Simulation summary

| formula | symmetry | system | theory | result |
|---|---|---|---|---|
| pyrochlore LHO | Fd-3m, #227 | Hf_{La} defect | r2SCAN with HSE06 band edges | ZPL position for hole capture by a center of charge -2 4.70 eV; reorganization energy for hole capture by the q = -2 defect 1.23 eV; average phonon energy for hole capture in charge state -2 45 meV; classical nonradiative hole-trapping barrier (defect charge -2 before capture) 2.45 eV; PL peak position for radiative hole capture by the -2 charge state 3.47 eV; spectral width of the emission at T = 300 K (h⁺ capture, initial q = -2) 0.66 eV |
| Cs3BiF7 | Cm | - | r2SCAN meta-GGA | density of states effective mass for electrons 6.3 m0; effective DOS Nc (T = 300 K) 4e+20 cm⁻³; E(next same-spin CB) − E(lowest CB) 4.91 eV; effective mass of a hole (m*h) 14 m0; m*_DOS,h 13 m0; effective DOS Nv (T = 300 K) 1.2e+21 cm⁻³ |